## Ca₂RuO₄ in Cmce, -2% biaxial strain parallel to (001)
DFT-r2SCAN results
largest O–ligand distance in the first coordination shell: 2.227 Å
strain along the (001) plane normal: 2.454 %